Within r²SCAN, Ba$_3$Mg$_3$Au$_6$Zn$_2$Cd [C2] is found to have a density of states N(E) averaged over approximately E$_F$ ± 0.4 eV of 0.451 states/eV per atom and a mixing energy relative to BaMgAu$_2$Zn and BaMgAu$_2$Cd in the C2 structure of 4.786 meV per atom.